Calculated properties

Crystal; Symmetry; Case; Functional; Remark; Result; measured
Fe₃S₂I₅; I4̄; -; r2SCAN+U+rVV10; -; "modulus of rigidity 7 GPa; Young's modulus (Y) 18 GPa"; -
ZnHf₂O₅; P6₃/mmc; -; r2SCAN meta-GGA; -; magnetic moment per atom 0.0 μ_B/atom; -
Fe₇Co₃Al₁₀ (112) surface; P4/mmm; -; r2SCAN meta-GGA; -; E_vac − E_F 4.6 eV; -
HgGeMoBr6; P-1; -; r2SCAN+rVV10; -; calculated energy gap 1.6 eV; -
YMn₂Ga₂; I4/mmm; -; r2SCAN meta-GGA; -; cell volume per atom 18 Å^3/atom; -
Cd₃InCr₈AsS₁₅ (110) surface; Pm; -; r2SCAN meta-GGA; may be polar; surface energy γ 0.8 J/m2; -
(NO2)Zr6(SO4)5F15; P1; -; r2SCAN meta-GGA; -; bulk elastic modulus 18 GPa; -
SrPb; Cmcm; -; r2SCAN meta-GGA; -; "−ΔE_rxn for N₂ uptake 0.58 eV per molecule; gravimetric N₂ uptake in the first step 6.3 %"; -
R-niobia (311) surface; -; -; r2SCAN meta-GGA; -; VBM depth below vacuum 8.9 eV; Nb2O5 (phase not stated): ionisation energy 7.79 eV
Hf₆N; R3̄; -; r2SCAN meta-GGA; -; "volumetric mass density 13.15 g/cm³; E_coh 6.75 eV/atom; Fermi-level density of states 0.74 per eV per atom"; -
CmFe₃Si₂; P6/mmm; -; r2SCAN meta-GGA; -; bulk elastic modulus 132 GPa; -
V₂Tc₈Mn₆Ru₈AlSi₇; Fm3̄m; -; r2SCAN meta-GGA; -; cell volume per atom 13 Å^3/atom; -
trivanadium pentoxide; Cc; -; r2SCAN+U; -; "volumetric mass density 4.69 g/cm³; E_compound − E_competing phases -7 meV per atom"; V3O5 (Magnéli phase, P2/c): density 4.76 g/cm³
Mn₂MoF₇ (111) surface; C2; -; r2SCAN+U; -; surface energy γ 0.6 J/m2; -
Li₉Al₁₃Cr₆O₃₀; P1̄; -; r2SCAN+U; -; formation enthalpy -2.8 eV/atom; -
Ba2Co2O5; Pnma; -; r2SCAN+U; -; volumetric mass density 5.97 g/cm³; -
CuTiTeO5; P-1; -; r2SCAN+rVV10; -; "maximum local magnetic moment 0.61 μ_B; μ_0M 0.00 T; E(lowest non-FM order) − E(FM) -51 meV per magnetic atom"; -
InAlO₃; P6₃/mmc; -; HSE06 hybrid DFT; -; magnetic moment per atom 0.0 μ_B/atom; -
ScMoO₂; P1̄; -; r2SCAN meta-GGA; -; formation enthalpy -2.7 eV/atom; -
CoAgSnGe₂; P2/c; -; r2SCAN meta-GGA; -; "volumetric mass density 8.14 g/cm³; E_compound − E_competing phases 132 meV per atom; E_coh 3.63 eV/atom; Fermi-level density of states 0.39 per eV per atom"; -
Y₂Cu₅Bi; Imm2; -; r2SCAN meta-GGA; -; "volumetric mass density 7.78 g/cm³; E_compound − E_competing phases 213 meV per atom; E_coh 3.96 eV/atom; Fermi-level density of states 0.54 per eV per atom"; -
CsNa2YBi2; P2/c; -; r2SCAN meta-GGA; -; "volumetric mass density 4.86 g/cm³; E_compound − E_competing phases 27 meV per atom; E_coh 2.64 eV/atom"; -
Mg₂Ti(CN₂)N₂; C2/m; -; r2SCAN+rVV10; -; magnetic moment per atom 0.0 μ_B/atom; -
Mg₃CrRu₂; I4̄m2; double counting: fixed, bands: pbesol, kelvin: 600; PBEsol+DMFT at 600 K with a fixed double counting; -; magnetic-ion character at the poorer band edge in DMFT, set to 0 if gapless or if a wide band determines the gap 0.00 %; -
LiCa₂CuSeS₂; R3m; -; AFQMC on cohesion (with the RPA's size correction); -; "AFQMC cohesive energy 4.25 eV/atom; fraction of the cohesive energy due to electron correlation 32 %"; -
SrCa₂LaMnFeNb₂O₁₂; Cc; -; r2SCANh; -; formation enthalpy -3.0 eV/atom; -
ZnAl₄As₄Se; R3m; -; r2SCAN+rVV10; -; magnetic moment per atom 0.0 μ_B/atom; -
Fe₂Ni₂Ir; Pmma; -; r2SCAN meta-GGA; -; "volumetric mass density 11.55 g/cm³; E_compound − E_competing phases 81 meV per atom; E_coh 5.23 eV/atom; Fermi-level density of states 0.75 per eV per atom"; -
Mg₃NiU₂Ru₃SbO₂₀; Cmm2; -; r2SCAN meta-GGA; -; bulk elastic modulus 176 GPa; -
Ti₃Mn₃C; Fd3̄m; -; r2SCAN meta-GGA; -; formation enthalpy -0.4 eV/atom; -
AlNb₃O₆; P1̄; -; r2SCAN meta-GGA; -; cell volume per atom 13 Å^3/atom; -
Sc₃BSe₆; C2/m; -; r2SCAN+rVV10; -; "volumetric mass density 4.54 g/cm³; E_compound − E_competing phases 156 meV per atom; E_coh 4.89 eV/atom"; -